Simulation summary

[r2SCAN+rVV10] r-BN (R3m, no. 160), 2D sheet, 4 layers: cleavage energy = 0.42 J/m2
[HSE06@PBE] monoclinic Sn2Ge6S3Se5 (Pm, no. 6), 2D sheet, 1 layer: electron affinity = 3.40 eV
[GGA-PBEsol] CuPt-ordered In2PAs (R3m), (11-20) surface, 10.6 Å film: mean distance to the nearest neighbour = 2.551 Å, distance between the film's outermost nuclei = 9.124 Å, shortest distance between two atoms = 2.508 Å
[GGA-PBE] hexagonal Mo3InTe3 (0001) surface (P6_3/m, no. 176), 9.2 Å film: mean distance to the nearest neighbour = 2.780 Å, distance between the film's outermost nuclei = 7.130 Å, shortest distance between two atoms = 2.432 Å